GGA-PBEsol predicts that PrPtPdIn in P63mc has a calculated bandgap energy of 0.00 eV.
GGA-PBEsol gives ordered Mg2Zn0.5Hg0.5As2 in P3m1 (-3% [0001] uniaxial strain) a V/N of 20.3 Å^3/atom.
TM gives V2Al in Cmcm a formation energy of -0.17 eV per atom.
HSE06+D3(BJ) gives C8H6N2O2Se4 in P-1 (remark: doubtful) an average electron effective mass of 0.73 m0.
GGA-PBEsol gives RuSn2 in I4/mcm a stiffness matrix element C33 of 223.5 GPa, a stiffness matrix element C44 of 65.64 GPa, a VRH Poisson's ratio of 0.283, a longitudinal sound velocity v_l (polycrystalline) of 4.850 km/s, a polycrystalline transverse sound velocity of 2.668 km/s and a Debye temperature Θ_D from the average sound velocity of 330.5 K.
WC predicts that MnCoGe in I4mm has a net magnetic moment μ of 0.97 μB per atom. Experiment gives MnCoGe (TiNiSi type, Pnma) a saturation moment per atom of 1.38 μB.
GFN1-xTB (tight binding) gives Ga5Al3P8 in Amm2 (-2% uniaxial strain along [001]) a V/N of 21.9 Å^3/atom.
r²SCAN predicts that delafossite silver indium oxide (shear strain of +3.6% between the [11-20] and [0001] directions) (remark: doubtful) has a hole effective mass (harmonic mean over directions) of 1.252 m0.